Computed values

YTe2 [P4/nmm] (geometry optimized at the r²SCAN level) was studied in DFT-HSE06 (remark: without dispersion, so weakly bound layers or chains may lie too far apart), where its a-axis ρ₀λ figure of merit in the constant-mean-free-path approximation equals 18.3 ×10⁻¹⁶ Ω m², its ρλ along the c axis at constant λ equals 13400 ×10⁻¹⁶ Ω m² and its resistivity-mean free path product ρλ in the constant-λ approximation (from the orientationally averaged conductivity) equals 27.4 ×10⁻¹⁶ Ω m². The reaction H2O(g) → OH* + H* (dissociative adsorption) at the two atoms of one dimer (bare Ge and bare Ge) on clean (001) surface of silicon with 2×1 periodicity (2.36 nm² slab cell) was studied in r²SCAN+rVV10 (remark: this method missed its lab check on barriers), where its apparent activation energy (TS relative to the separated reactants) equals 0.12 eV and its reverse reaction barrier equals 1.44 eV. Within rev-vdW-DF2 on r²SCAN+rVV10 geometries, one bismuth atom on free-standing monolayer 1H-WSe2 with one tungsten vacancy (remark: not checked against measurements; assumes that the spin changes freely; leaving the opening costs more) is found to have a barrier to cross the sheet from its most stable binding site of 2.28 eV. Within ωB97X-D3(BJ), the gas-phase reaction HfCpCl3 + cyclo[OSiH2OSiH2] → Hf(OSiH2OSiH2Cl)CpCl2 (second reactant: a molecular model of a siloxane ring of two Si; surface modeled: silica) is found to have a ΔS of reaction at 1 bar and 298 K of -156.7 J/(mol K) and a ZPE correction to ΔH_rxn of 2.9 kJ mol⁻¹. Within scalar-relativistic r²SCAN, an isolated pair of neutral Sr and Cs atoms (lowest electronic state found, spin-unrestricted) is found to have a number of unpaired electrons (n_α − n_β) at r = 3.75 Å of 1, a number of unpaired electrons (n_α − n_β) at r = 4 Å of 1 and a number of unpaired electrons (n_α − n_β) at r = 4.4 Å of 1. Within B3LYP-D4/C-PCM, the third transition state in the aqueous cleavage of the Si-O bond of Si(OSiH3)3-OH (a cluster model of SiO2) by NH2OH (by its O) (3 further explicit waters, etchant at 1 mol/L, associative path; at this point: Si-O breaks) is found to have an internuclear distance of the scissile Si–O bond to the leaving group of 2.279 Å and an imaginary frequency (absolute value) of 97 1/cm. Within LAK on r²SCAN geometries, an O atom (bonded to 2 Ga and 2 Zn; to 2 Ga and 1 Zn without the defect; 3.54 Å from the defect) at an O vacancy (charge 0; the missing O was bonded to 2 In, 1 Ga and 1 Zn; nearest metals Zn at 1.8 Å, In at 1.9 Å, In at 2.7 Å, Ga at 3.3 Å and Ga at 3.5 Å) in a-InGaZnO4 (cooling rate 270 K/ps) (remark: such values missed their lab check; a learned potential made the glass; includes a lasting rearrangement of the glass) is found to have a ¹⁷O QCC (C_Q) of 3.19 MHz. Substitutional Na on the Zn site (Na(Zn)) in zincblende ZnS (most favourable atomic arrangement for each defect charge) was studied in DD-r²SCAN (remark: not checked against measurements), where its V_rel (q = -1, E_F = VBM) equals 11.2 Å³, its relaxation volume (charge state -1, electron reservoir at the CBM) equals 1.3 Å³, its gradient of formation energy against tensile biaxial strain, (001) plane, charge -1, p-type limit (E_F at VBM) equals -45 meV/% and its slope of defect formation energy vs. tensile strain, uniaxial stress along [110], charge -1, Fermi level at the valence band edge equals -23 meV/%. the gas-phase dissociative electron attachment e⁻ + RuMe → Ru + CH3⁻ was studied in B2GP-PLYP-D3(BJ)//ωB97X-D3(BJ) (remark: not checked against measurements; an atom's spin-orbit lowering may be too small), where its thermochemical threshold E_th(0 K) equals 2.27 eV. A vacancy of Ge next to interstitial O in diamond-cubic Ge [Fd-3m] (at the measured lattice, charge -1, spin 1/2, about Cs symmetry, nucleus: Ge with 4 Ge at 2.47 to 2.55 Å, 2.55 Å from the atom with the most spin) was studied in DFT-HSE06 (remark: probably depends on the cell's size; sensitive to the k-mesh), where its integrated spin magnetization in the atom's Voronoi volume equals 0.051 electrons, its s-orbital spin population in the atom's PAW sphere equals 0.009 electrons, its net p-electron spin within the atom's projector augmented-wave sphere equals 0.016 electrons and its atomic d spin population ρ_d (PAW sphere) equals 0.002 electrons. Within LAK + defect scattering theory, substitutional Al on the Si site (Al(Si)) in Ni2Si [Pnma] (remark: not checked against measurements) is found to have a Δρ_0,avg/c in the dilute limit of 2.95 μΩ cm per at.%. Within r²SCAN+rVV10, a free-standing (110) film of 5 cation layers cut from cubic (Fm-3m) HfO2 (bare, held to its symmetry) (remark: this method missed its lab check; keeps its phase only while its symmetry is held) is found to have a cation interlayer relaxation Δd_1,2 vs. bulk (counted from the surface inward, top and bottom averaged) of -19.2 % and a cation interlayer relaxation Δd_2,3 vs. bulk (counted from the surface inward, top and bottom averaged) of 7.6 %.